With HSE06, we obtain for Cs4Se2TeS3 (P1) an energy of mixing from Cs2SeS2 and Cs2SeTe2 in the Cmc21 structure of 13.20 meV/atom.
With LDA, we obtain for monoclinic Cs2SeTeS (Cc) (remark: doubtful: it includes the strain energy of another functional's geometry) an energy of mixing from Cs2SeS2 and Cs2SeTe2 in the Cmc21 structure of 21.93 meV/atom.